{"compound": "c-BN", "system": "point defect N_i, 0 charge state, total spin 1/2, near-D2 geometry", "method": "r2SCAN on HSE06 geometries", "net spin magnetization summed over all B sites [electrons]": 0.10, "net spin magnetization summed over all N sites [electrons]": 0.90}